According to EV93, KAgHfF<sub>6</sub> in P312 has a calculated direct band gap of 3.743 eV.

According to TPSS, V2Co in I4/mcm has a density of states N(E) averaged over approximately E<sub>F</sub> ± 0.4 eV of 1.171 states/eV per atom.

At the r2SCAN level, TiV<sub>2</sub>SiC<sub>4</sub> in P3m1 shows a density of states N(E) averaged over approximately E<sub>F</sub> ± 0.2 eV of 0.463 states/eV per atom.

According to HSE06, NbW2RuN4 in P3m1 has a calculated band gap of 0.00 eV.